When Co5 Os1 (R32) is calculated with optB88-vdW (remark: doubtful: it includes the strain energy of another functional's geometry), the mixing energy relative to Os and Co in the P63/mmc structure is 63.37 meV/atom.
When Co2 Os1 (C2/c) is calculated with GGA-PBEsol (remark: doubtful), the mixing energy relative to Os and Co in the P63/mmc structure is 47.64 meV/atom.